We ran r2SCAN+U on cobalt dititanate (CoTi<sub>2</sub>O<sub>5</sub>) [C2/c, monoclinic] (remark: without LO-TO splitting) and found that its highest phonon wavenumber at q = 0 (without LO–TO splitting) is 769 cm⁻¹.

When Ca(BH4)2 [P42/m] is calculated with DFT (r2SCAN), the highest polar LO phonon frequency is 2477 cm⁻¹.

When Ca<sub>3</sub>SiO [Imma, orthorhombic] is calculated with HSE06 + spin-orbit coupling, the undoped conductivity σ along lattice vector c divided by scattering time τ at 300 K is 1.9e-05 ×10¹⁸ per Ω m s, the undoped conductivity σ along lattice vector c divided by scattering time τ at 600 K is 0.018 ×10¹⁸ per Ω m s and the undoped conductivity σ along lattice vector c divided by scattering time τ at 900 K is 0.23 ×10¹⁸ per Ω m s.

When Pd2B [Pnnm] is calculated with DFT (r2SCAN), the highest phonon energy ħω_max is 82 meV.

When SrFe<sub>2</sub>(SeO<sub>3</sub>)<sub>4</sub> [P2/m, monoclinic] (at 300 kelvin) is calculated with r2SCAN+U, the lattice contribution to the thermal conductivity along a within one grain of size 100 nm is 2.0 W/mK, the lattice thermal conductivity along the b axis within a single 100 nm grain is 3.5 W/mK and the c-axis κ<sub>ph</sub> within one 100 nm crystallite is 2.0 W/mK.

We ran DFT (r2SCAN) on orthorhombic copper cadmium germanium selenide (at 300 kelvin) and found that its phonon frequency at which cumulative κ<sub>lat</sub> reaches 50% of the total is 27 cm⁻¹ and its phonon frequency at which cumulative κ<sub>lat</sub> reaches 90% of the total is 65 cm⁻¹.

We ran r2SCAN+rVV10 and r2SCAN on In2Te5 [I4/m] and found that its position of the strongest Raman peak is 97 cm⁻¹, its strongest Raman peak area as % of total spectral area is 49, its scattering efficiency of the most intense Raman band is 42000 ×10⁻⁹ per cm per sr, its Raman efficiency summed over all modes is 85000 ×10⁻⁹ per cm per sr and its average electronic dielectric constant is 12.40.

We ran HSE06 + spin-orbit coupling on antimony selenide iodide (SbSeI) [Pnma, orthorhombic] and found that its carrier concentration n = p in the undoped material at 900 K is 4.3e+15 cm⁻³.